First-principles data

Pca2_1 ZrO2 (001) slab in vacuum (6 cation layers), polar axis c, 1×2 cell, with 2 × (OH⁻ added on the positive face and H⁺ added on the negative face), doped with 1 Y for Zr and 1 interstitial H per 53 Å² cell, dopants in the outermost cation layer at the polarization's positive face / LDA on r2SCAN+rVV10 geometries (remark: not checked against measurements; includes a lasting rearrangement of the host; sensitive to the arrangement of H) / doping-induced change in the vacuum level difference (positive polar surface minus negative polar surface): -0.51 eV